hafnium in place of an tungsten atom in amorphous W<sub>64</sub>B<sub>20</sub>N<sub>16</sub>, sample mean, one value per site by RPBE on r²SCAN geometries (remark: not checked against measurements; a learned potential made the glass; some hops end in hardly any well; some hops differ from the host atom's; only 2 sites gave a value; sites were chosen for an easy hop of the host's atom) => relative activation energy for vacancy hopping vs W (barrier difference less binding) -0.87 eV
indium in place of an tungsten atom in amorphous Ni<sub>55</sub>W<sub>45</sub>, sample mean, one value per site by r2SCAN (remark: this method missed its lab check; a learned potential made the glass; some hops end in hardly any well; only 1 site gave a value; sites were chosen for an easy hop of the host's atom) => relative activation energy for vacancy hopping vs W (barrier difference less binding) -1.48 eV